Mn segregated at the Σ9 (114)[1-10] symmetric tilt grain boundary in fcc Ir, solute coverage of one atom per 1.25 nm² by RPBE (remark: the same calculation in r2SCAN missed its lab check) => energy change on moving the solute from a substitutional site in bulk Ir to the most stable segregation site -0.21 eV